{"formula": "hexagonal GST225", "sg": "P-3m1", "case": "-2% equibiaxial strain in (0001)", "xc": "rev-vdW-DF2", "a-axis lattice constant [Å]": 4.184, "length of lattice vector c [Å]": 17.50, "density ρ [g/cc]": 6.426, "avg. NN distance r_NN [Å]": 2.969, "shortest bond length from Sb to its first coordination sphere [Å]": 2.985, "longest Sb–X distance (X = first-shell neighbor) [Å]": 3.180, "measured": "unstrained Ge2Sb2Te5 (hexagonal, P-3m1): a = 4.225, c = 17.239 Å; unstrained Ge2Sb2Te5 (trigonal, P-3m1): density 6.441 g/cm³ (X-ray density)"}
{"formula": "trigonal Ga4TeSe3", "sg": "P3m1", "case": "uniaxially strained by +1.5% along [11-20]", "xc": "rVV10", "a-axis lattice constant [Å]": 3.936, "length of lattice vector c [Å]": 16.21, "density ρ [g/cc]": 4.868, "avg. NN distance r_NN [Å]": 2.523, "shortest bond length from Te to its first coordination sphere [Å]": 2.658, "longest Te–X distance (X = first-shell neighbor) [Å]": 2.664}
{"formula": "Cd6SeS2Te3", "sg": "P31m", "xc": "DFT-PBEsol", "a-axis lattice constant [Å]": 7.585, "length of lattice vector c [Å]": 7.180, "density ρ [g/cc]": 5.572, "avg. NN distance r_NN [Å]": 2.614}
{"formula": "SrZrTe6", "case": "two-dimensional crystal", "xc": "DFT-PBEsol", "a-axis lattice constant [Å]": 4.298, "avg. NN distance r_NN [Å]": 3.067, "height difference Δz between the highest and lowest atoms [Å]": 9.143, "shortest bond length from Zr to its first coordination sphere [Å]": 2.953, "longest Zr–X distance (X = first-shell neighbor) [Å]": 3.178}
{"formula": "tetragonal BaSrHf2O6", "sg": "I-42m", "xc": "DFT-PBEsol", "a-axis lattice constant [Å]": 5.788, "length of lattice vector c [Å]": 8.306, "density ρ [g/cc]": 8.090, "avg. NN distance r_NN [Å]": 2.199}
{"formula": "Ta2Nb2CN3", "sg": "Cm", "case": "-1.5% uniaxial strain along [100]", "xc": "DFT-r2SCAN", "a-axis lattice constant [Å]": 10.24, "lattice constant b [Å]": 3.133, "length of lattice vector c [Å]": 5.481, "density ρ [g/cc]": 11.51, "avg. NN distance r_NN [Å]": 2.155, "shortest bond length from N to its first coordination sphere [Å]": 2.166}
{"formula": "orthorhombic BaZrTe6", "sg": "Amm2", "xc": "PBE+D3(BJ)", "a-axis lattice constant [Å]": 4.298, "lattice constant b [Å]": 4.316, "length of lattice vector c [Å]": 26.04, "density ρ [g/cc]": 6.834, "avg. NN distance r_NN [Å]": 3.080, "shortest bond length from Zr to its first coordination sphere [Å]": 2.929}
{"formula": "triclinic Si11GeN16", "sg": "P1", "xc": "DFT-r2SCAN", "a-axis lattice constant [Å]": 5.646, "lattice constant b [Å]": 7.780, "length of lattice vector c [Å]": 7.783, "density ρ [g/cc]": 3.394, "avg. NN distance r_NN [Å]": 1.730, "shortest bond length from N to its first coordination sphere [Å]": 1.712}
{"formula": "willemite-II trisilicon tetranitride", "sg": "I-43d", "xc": "DFT-PBE", "a-axis lattice constant [Å]": 6.488, "density ρ [g/cc]": 3.412, "avg. NN distance r_NN [Å]": 1.756, "shortest bond length from Si to its first coordination sphere [Å]": 1.756, "longest Si–X distance (X = first-shell neighbor) [Å]": 1.756, "measured": "Si3N4 (amorphous): density 3.1 g/cm³"}
{"formula": "trigonal ScGe2SbTe5", "sg": "P3m1", "case": "-3% equibiaxial strain in (0001)", "xc": "rev-vdW-DF2", "a-axis lattice constant [Å]": 4.088, "length of lattice vector c [Å]": 17.46, "density ρ [g/cc]": 6.242, "avg. NN distance r_NN [Å]": 2.902, "shortest bond length from Sb to its first coordination sphere [Å]": 2.949, "longest Sb–X distance (X = first-shell neighbor) [Å]": 3.252}
{"formula": "cubic TiTaRu2", "sg": "Fm-3m", "xc": "DFT-PBE", "a-axis lattice constant [Å]": 6.256, "density ρ [g/cc]": 11.69, "avg. NN distance r_NN [Å]": 2.709, "shortest bond length from Ti to its first coordination sphere [Å]": 2.709, "longest Ti–X distance (X = first-shell neighbor) [Å]": 2.709}
{"formula": "tetragonal Hf3Ge2", "sg": "P4/mbm", "case": "-2% equibiaxial strain in (110)", "xc": "DFT-r2SCAN", "a-axis lattice constant [Å]": 7.099, "length of lattice vector c [Å]": 3.628, "density ρ [g/cc]": 12.37, "avg. NN distance r_NN [Å]": 2.678, "shortest bond length from Ge to its first coordination sphere [Å]": 2.568, "longest Ge–X distance (X = first-shell neighbor) [Å]": 2.825, "measured": "unstrained Hf3Ge2 (U3Si2 type, P4/mbm): a = 7.06, c = 3.72 Å"}
{"formula": "hexagonal Ru3Ga", "sg": "P63/mmc", "xc": "DFT-PBE", "a-axis lattice constant [Å]": 5.453, "length of lattice vector c [Å]": 4.359, "density ρ [g/cc]": 11.03, "avg. NN distance r_NN [Å]": 2.671}
{"formula": "Na2TaNbO6", "sg": "Pmm2", "case": "at 12 GPa", "xc": "DFT-r2SCAN", "a-axis lattice constant [Å]": 3.867, "lattice constant b [Å]": 7.733, "length of lattice vector c [Å]": 3.908, "density ρ [g/cc]": 5.908, "avg. NN distance r_NN [Å]": 2.035}
{"formula": "GeSiO4", "sg": "Cmmm", "case": "-1.5% biaxial strain in the (001) plane", "xc": "DFT-PBEsol", "a-axis lattice constant [Å]": 5.971, "lattice constant b [Å]": 6.037, "length of lattice vector c [Å]": 2.810, "density ρ [g/cc]": 5.399, "avg. NN distance r_NN [Å]": 1.795, "shortest bond length from Ge to its first coordination sphere [Å]": 1.860}
{"formula": "orthorhombic Cs3Mn2O4", "sg": "Fddd", "xc": "PBE+U", "a-axis lattice constant [Å]": 6.538, "lattice constant b [Å]": 12.34, "length of lattice vector c [Å]": 18.51}
{"formula": "trigonal ZrNb2V3N6", "sg": "P3m1", "xc": "DFT-PBE", "a-axis lattice constant [Å]": 2.923, "length of lattice vector c [Å]": 16.08, "density ρ [g/cc]": 7.171, "avg. NN distance r_NN [Å]": 2.136, "shortest bond length from N to its first coordination sphere [Å]": 2.076, "longest N–X distance (X = first-shell neighbor) [Å]": 2.490}
{"formula": "rhombohedral strontium metagermanate", "sg": "R32", "xc": "DFT-PBE", "a-axis lattice constant [Å]": 5.758, "length of lattice vector c [Å]": 13.77, "density ρ [g/cc]": 5.249, "avg. NN distance r_NN [Å]": 2.053, "shortest bond length from O to its first coordination sphere [Å]": 1.958, "longest O–X distance (X = first-shell neighbor) [Å]": 2.034, "measured": "SrGeO3 (triclinic, P-1): density 4.47 g/cm³ (direct density measurement)"}
{"formula": "Mg2SSe", "sg": "P4/mmm", "xc": "DFT-PBEsol", "a-axis lattice constant [Å]": 3.762, "length of lattice vector c [Å]": 5.315, "density ρ [g/cc]": 3.524, "avg. NN distance r_NN [Å]": 2.658, "shortest bond length from Se to its first coordination sphere [Å]": 2.658, "longest Se–X distance (X = first-shell neighbor) [Å]": 2.660}
{"formula": "monoclinic HfTi5N6", "sg": "P2/m", "case": "-1.2% equibiaxial strain in (001)", "xc": "DFT-PBEsol", "a-axis lattice constant [Å]": 5.161, "lattice constant b [Å]": 2.983, "length of lattice vector c [Å]": 7.434, "density ρ [g/cc]": 7.281, "avg. NN distance r_NN [Å]": 2.093, "shortest bond length from Hf to its first coordination sphere [Å]": 2.161}
{"formula": "orthorhombic Ti3Mn3InSb", "sg": "Amm2", "xc": "DFT-PBEsol", "remark": "doubtful", "a-axis lattice constant [Å]": 4.448, "lattice constant b [Å]": 6.162, "length of lattice vector c [Å]": 8.991, "density ρ [g/cc]": 7.345, "avg. NN distance r_NN [Å]": 2.529, "shortest bond length from Ti to its first coordination sphere [Å]": 2.422}
{"formula": "orthorhombic W2Co2CuAl3", "sg": "Pmmm", "case": "+0.75% equibiaxial strain in (100)", "xc": "DFT-PBE", "a-axis lattice constant [Å]": 3.600, "lattice constant b [Å]": 4.032, "length of lattice vector c [Å]": 7.446, "density ρ [g/cc]": 9.680, "avg. NN distance r_NN [Å]": 2.568, "shortest bond length from W to its first coordination sphere [Å]": 2.555}
{"formula": "tetragonal Pb2HfRuO6", "sg": "P4mm", "case": "pressure: 10 GPa", "xc": "DFT-PBE", "a-axis lattice constant [Å]": 3.992, "length of lattice vector c [Å]": 8.072, "density ρ [g/cc]": 10.20, "avg. NN distance r_NN [Å]": 2.112, "⟨d_NN⟩ (Ru site, 6-fold coordination) [Å]": 1.989}
{"formula": "orthorhombic ErCoSi3", "sg": "Cmmm", "xc": "DFT-PBE", "a-axis lattice constant [Å]": 3.908, "lattice constant b [Å]": 21.01, "length of lattice vector c [Å]": 3.934}
{"formula": "trigonal FeCoO2", "sg": "P3m1", "xc": "DFT-PBEsol", "a-axis lattice constant [Å]": 3.057, "length of lattice vector c [Å]": 13.79, "density ρ [g/cc]": 6.554, "avg. NN distance r_NN [Å]": 2.096}
{"formula": "PbBi", "sg": "C2/m", "case": "-0.8% biaxial strain in the (001) plane", "xc": "DFT-PBE", "a-axis lattice constant [Å]": 15.81, "lattice constant b [Å]": 4.706, "length of lattice vector c [Å]": 7.577, "density ρ [g/cc]": 9.862, "avg. NN distance r_NN [Å]": 3.199, "shortest bond length from Pb to its first coordination sphere [Å]": 3.179}
{"formula": "monoclinic Ge2SiN4", "sg": "P21/m", "case": "uniaxially strained by -2% along [100]", "xc": "DFT-PBEsol", "a-axis lattice constant [Å]": 7.755, "lattice constant b [Å]": 3.044, "length of lattice vector c [Å]": 7.959, "density ρ [g/cc]": 4.625, "avg. NN distance r_NN [Å]": 1.782, "shortest bond length from Si to its first coordination sphere [Å]": 1.732}
{"formula": "tetragonal AlHf2VO8", "sg": "I-4", "xc": "DFT-PBE", "a-axis lattice constant [Å]": 4.907, "length of lattice vector c [Å]": 10.48, "density ρ [g/cc]": 7.407, "avg. NN distance r_NN [Å]": 1.847, "shortest bond length from V to its first coordination sphere [Å]": 1.750, "longest V–X distance (X = first-shell neighbor) [Å]": 1.750}
{"formula": "rhombohedral Zn7S4Se3", "sg": "R3m", "xc": "DFT-PBEsol", "a-axis lattice constant [Å]": 3.869, "length of lattice vector c [Å]": 66.59, "density ρ [g/cc]": 4.747, "avg. NN distance r_NN [Å]": 2.350}
{"formula": "MoWS4", "case": "two-dimensional crystal, in-plane uniaxial ε = +3%, ⊥ shortest lattice translation", "xc": "DFT-PBE", "a-axis lattice constant [Å]": 3.165, "lattice constant b [Å]": 5.684, "avg. NN distance r_NN [Å]": 2.416, "height difference Δz between the highest and lowest atoms [Å]": 3.110, "shortest bond length from S to its first coordination sphere [Å]": 2.415, "longest S–X distance (X = first-shell neighbor) [Å]": 2.451}
{"formula": "orthorhombic YScAl2N4", "sg": "Cmmm", "case": "pressure: 12 GPa", "xc": "DFT-PBE", "a-axis lattice constant [Å]": 6.214, "lattice constant b [Å]": 8.774, "length of lattice vector c [Å]": 3.103, "density ρ [g/cc]": 4.787, "avg. NN distance r_NN [Å]": 2.169, "shortest bond length from Al to its first coordination sphere [Å]": 2.195}
{"formula": "orthorhombic Sr2HfTiO6", "sg": "Pmm2", "case": "uniaxially strained by +2.25% along [100]", "xc": "DFT-PBEsol", "a-axis lattice constant [Å]": 4.101, "lattice constant b [Å]": 7.896, "length of lattice vector c [Å]": 4.037, "density ρ [g/cc]": 6.321, "avg. NN distance r_NN [Å]": 2.093, "shortest bond length from Ti to its first coordination sphere [Å]": 1.834}